B3LYP-D4/C-PCM with 12 explicit outer waters run on [Ti(C5HF6O2)(OH)3(H2O)] species in an aqueous medium, octahedral, singlet, ligand bound by 2 carbonyl O; ligand, in any protonation state: hexafluoroacetylacetonate finished: mean bond length from Ti to the ligand's carbonyl O = 2.135 Å, mean Ti–OH bond distance = 1.841 Å, ⟨r(Ti–OH2)⟩ = 2.141 Å, total number of HBs donated to the outer solvating waters = 5, total number of HBs accepted from the outer solvating waters = 5